## RuO₄ on the (111) face of fluorinated bixbyite In₂O₃ with 3.4 bridging F/nm², adsorbed as the whole molecule, 0.56 per square nanometre
r²SCAN+rVV10 results
shortest bond from adsorbate Ru to surface O: 2.40 Å
shortest bond from adsorbate O to surface In: 2.32 Å
largest change in Ru-O bond length on adsorption: 0.046 Å